Simulation summary

formula; space group; system; theory; remark; substitutional energy [eV]
WPO5; C2/c; Sb substituting for P, 1 in 4; DFT (PBEsol); -; 2.96
monoclinic Fe11Si; #12; Os at the Fe position (site 1 of 5), site fraction 1/33; DFT (PBEsol); -; 0.81
monoclinic Al5In3P6As2; #6; Hg at the In position (site 2 of 3), site fraction 1/6; GAM; -; 1.80
hexagonal La2O3; P-3m1; Er substituting for La, 1 in 18; DFT (PBEsol); -; 0.52
TaMoSi2C4; P3m1; Sc substituting for Mo, 1 in 4; DFT (PBEsol); -; -1.01
trigonal Ti2SiMoC4; #156; Pb at the Si position (site 1 of 2), site fraction 1/6; r²SCAN+rVV10; doubtful: it includes the strain energy of another functional's geometry; 2.16
RhIn5; Pmma; Tl substituting for In (site 2 of 4), 1 in 20; vdW-DF-cx; doubtful: it includes the strain energy of another functional's geometry; 0.11
Co2AgCu; I4/mmm; Pd substituting for Cu, 1 in 9; BEEF-vdW; doubtful: it includes the strain energy of another functional's geometry; -0.22
1T-PtSe2; -; Cd at the Pt position, site fraction 1/9; rev-vdW-DF2; -; 0.57
tetragonal IrO2; #136; Pb at the Ir position, site fraction 1/8; hybrid DFT (HSE06); -; 1.12
monoclinic CuLaS2; #14; As at the S position (3-fold site), site fraction 1/16; DFT (LDA); doubtful: it includes the strain energy of another functional's geometry; 2.22
B1 NpSb; -; Bi at the Sb position, site fraction 1/16; DFT (LDA); doubtful: it includes the strain energy of another functional's geometry; 0.62
C15 NbCr2; Fd-3m; Na substituting for Nb, 1 in 8; DFT (r2SCAN); -; 3.74
orthorhombic Ni3Mo4; #65; Fe at the Mo position (15-fold site), site fraction 1/16; DFT (PBEsol); -; 0.40
tetragonal Ni2YbB2C; #139; P at the C position, site fraction 1/5; DFT (r2SCAN); -; 1.19
rhombohedral Al8Mn5; #160; Ti at the Mn position (next to 8 Al and 4 Mn), site fraction 1/10; DFT (PBEsol); -; 0.02